| crystal | symmetry | case | method | theoretical smallest direct gap [eV] | experimental value |
|---|---|---|---|---|---|
| Zn2PCl | P3m1, #156 | - | HSE06 | 0.432 | - |
| 24R-SiC | R3m | +3% shear strain between [1-100] and [0001] | PBE | 2.724 | unstrained SiC (3C, F-43m): smallest direct gap 6.0 eV (298 K) |